First-principles data

| Crystal | Space group | Theory | DOS within ~0.2 eV of EF [states/eV per atom] |
|---|---|---|---|
| cubic V3P | Pm-3n | DFT (LDA) | 0.671 |